1. surface-hydroxylated m-HfO<sub>2</sub>(-111) (2.3 OH_t and 2.3 OH_br per nm²), surface Hf atom (bonded to 6 O, and to O of the adsorbate; 1.6 Å below the adsorbate-free surface's top heavy atom) beside the adsorbed product of the step O-Hf(MeCp)2(OMe)* + H2O → O-Hf(MeCp)2(OH)* + MeOH (earlier: Hf(MeCp)2Me(OMe) binds at O-H and loses Me as CH4), adsorbate coverage of 0.76 per nm²: HSE06 ΔSCF on r2SCAN+rVV10 geometries (remark: its lab check passed, but had no case like this; its calibration, in a metal, may not carry over; the product may have lower forms; less sure for a transition metal in a compound) hafnium 4f7/2 ionisation energy referred to the adsorbate-free surface's vacuum level after calibration against a single measured line 21.47 eV
2. α-cristobalite SiO<sub>2</sub>(101) surface with 4.9 single silanol groups per nm², Hf atom (in C10H25HfN2O; bonded to O and 2 N, and to 2 O of the surface) of the adsorbed product of the step O-Hf(NEtMe)3* + tBuOH → O-Hf(NEtMe)2(OtBu)* + HNEtMe (earlier: Hf(NEtMe)4 binds at O-H and loses NEtMe as HNEtMe), adsorbate coverage of 0.61 per nm²: HSE06 ΔSCF on r2SCAN+rVV10 geometries (remark: its lab check passed, but had no case like this; its calibration, in a metal, may not carry over; the product may have lower forms; less sure for a transition metal in a compound) hafnium 4f7/2 ionisation energy referred to the adsorbate-free surface's vacuum level after calibration against a single measured line 21.13 eV
3. a-Al<sub>2</sub>O<sub>3</sub> functionalized with OH at 7.2 groups/nm², Hf atom (bonded to 4 Br, and to 3 O of the surface) of intact adsorbed HfBr4, adsorbate coverage of 0.90 per nm²: HSE06 ΔSCF on r2SCAN+rVV10 geometries (remark: its lab check passed, but had no case like this; one small patch, and a learned potential made the glass; the surface is metastable, as it has a lower form; its calibration, in a metal, may not carry over; a bond of the surface opens; less sure for a transition metal in a compound) hafnium 4f7/2 ionisation energy referred to the adsorbate-free surface's vacuum level after calibration against a single measured line 22.13 eV
4. O/TiN(111) (1 ML in bulk-continuation N sites, 1/3 of the O present as OH), Hf atom (bonded to 4 I, and to O of the surface) of intact adsorbed HfI4, adsorbate coverage of 1.08 per nm²: RPBE ΔSCF on r2SCAN+rVV10 geometries (remark: its lab check passed, but had no case like this; an idealized termination; its calibration, in a metal, may not carry over; less sure for a transition metal in a compound) BE(Hf 4f7/2) relative to the Fermi edge with single-line experimental calibration 16.42 eV